1. Cd2Al2Se3Te2 (space group P-3m1, No. 164): HSE06+D3 calculated band gap Eg 1.81 eV
2. Sc4ZrS (space group C2/c): r²SCAN atomic volume 23.1 Å^3/atom
3. Cu4CoAl5 (space group P4/mmm, No. 123): SevenNet-0 (machine-learned potential) (remark: doubtful: it relaxed to a cell whose proportions differ from the given one's by over 8%; without LO-TO splitting) maximum zone-center phonon frequency (no LO-TO splitting) 304 1/cm
4. CaCoRuGe2 (space group C2, No. 5): PBEsol formation enthalpy -0.51 eV per atom